Simulation summary

orthorhombic Mg5Hg2SeTe6 (space group Imm2) / DFT-PBE / calculated E_g: 1.09 eV
1T-SnSe2 (space group P-3m1), under biaxial strain of -1.5% in the (0001) plane / GW (G₀W₀@LDA) / calculated E_g: 0.84 eV; vs measured: unstrained SnSe2 (P-3m1): band gap 1.0 eV
Sn3Se4S2, sheet / GLLB-SC / calculated E_g: 1.99 eV
orthorhombic Cu2SiP2 (space group Pmmm), pressurized to 20 GPa / DFT-PBE / calculated E_g: 0.00 eV
trigonal La2O3 (space group P-3m1) / GW (G₀W₀@PBE) / calculated E_g: 5.61 eV; vs measured: band gap 6.0 eV
rhombohedral ScFeO3 (space group R3c) / DFT-PBEsol / calculated E_g: 0.00 eV
cubic spinel CdIn2O4, under biaxial strain of +1.6% in the (001) plane / AM05 / calculated E_g: 0.81 eV
monoclinic WMo3O12 (space group Pm), strained +5.4% in shear between [100] and [001] / HSEsol / calculated E_g: 2.57 eV